Computed values

## Cs2CdS2O6 in R-3m
DFT (LDA) results
volume: 17 Å³/atom

## wurtzite ClLi, (10-10) slab, 13.6 Å film
DFT-r2SCAN results
remark: doubtful: it includes the strain energy of another functional's geometry
specific surface energy: 0.3 J m⁻²

## NaAgClBr in R3m, (11-20) surface, 4.1 Å film
DFT (LDA) results
calculated smallest direct gap: 2.817 eV

## monoclinic ordered In₀.₇₅Ga₀.₂₅As₀.₅Sb₀.₅ in Pm, neutral Cuᵢ defect, 32-atom cell, from the pure elements
MACE-MPA-0 (machine-learned potential) results
formation energy: 0.3 eV

## orthorhombic In₃MgPt₄Zn₄ in Pmm2
DFT-PBEsol results
remark: doubtful: the cell and its end members may not have kept one structure
mixing energy relative to MgPtZn and InPtZn in the Imma structure: -22.59 meV per atom

## monoclinic Ag₃BiIn₂O₆ in C2/m
PBE+D3 results
reciprocal of the direction-averaged inverse hole effective mass: 1.672 m0
Voigt–Reuss–Hill shear modulus: 21.50 GPa
E_VRH: 60.38 GPa
maximum zone-centre phonon frequency ω_max of the modelled cell: 559.1 cm-1
mixing energy relative to AgInO₂ and AgBiO₂ in the R-3m structure: -11.98 meV per atom
Poisson's ratio (Voigt–Reuss–Hill average): 0.404

## SrPbHf2O6 in I-42m, (100) surface, 5.7 Å film
WC results
VBM depth below vacuum: 4.9 eV

## trigonal Ge₆Si₅Sn in P3m1, B_Si defect (site 2 of 5), 1 in 20
DFT-PBEsol results
remark: doubtful
net μ_spin per cell: 0.000 μB
largest atomic spin magnetic moment: 0.000 μB